First-principles data

| Compound | Symmetry | Case | Method | Surface energy per unit area [J m⁻²] |
|---|---|---|---|---|
| antiperovskite Co3InN | - | (211) surface plane | DFT (r2SCAN) | 1.6 |
| Al1 In1 Li2 Te4 | #82 | (110) surface plane | r²SCAN+rVV10 | 0.5 |
| As2 Sb1 Se6 | #15 | (13-1) surface plane | DFT (r2SCAN) | 0.1 |
| Ca1 F4 S2 Y2 | #139 | (001) surface plane | DFT (r2SCAN) | 0.6 |